Calculated properties

ruthenium monosilicide (#221), tantalum impurity atoms dissolved, rich limits set by the pure elements or spontaneous vacancies, ignoring other compounds / optB86b-vdW on r2SCAN geometries (remark: the same calculation in r2SCAN missed its lab check; may not be converged with the cell's size; this route is in doubt) / activation energy for Si-vacancy-mediated diffusion at equilibrium under Ru-rich conditions, referenced to the most stable site: 3.86 eV / activation energy for Si-vacancy-mediated diffusion at equilibrium under Si-rich conditions, referenced to the most stable site: 4.80 eV